Calculated properties

Hf2Si (space group I4/mcm) (stoichiometric crystal) was studied in r²SCAN + transition-state theory with r²SCAN vibrations (remark: this method missed its lab check on diffusion in compounds; a lower path may exist), where its Arrhenius activation energy of the basal-plane mass-transport diffusion coefficient of Hf (not the tracer coefficient) at 300 °C equals 5.98 eV, its base-10 logarithm of the in-plane (basal) diffusion coefficient of Hf for net transport rather than tracer motion, in cm²/s, at 100 °C equals -81.0, its base-10 logarithm of the in-plane (basal) diffusion coefficient of Hf for net transport rather than tracer motion, in cm²/s, at 300 °C equals -52.8, its base-10 logarithm of the in-plane (basal) diffusion coefficient of Hf for net transport rather than tracer motion, in cm²/s, at 400 °C equals -45.0, its frequency factor D0 for net hafnium transport perpendicular to the c axis (not tracer diffusion) equals 0.6 cm²/s and its activation volume for net-transport (non-tracer) diffusion of Hf in the basal plane equals 1.19 atomic volumes.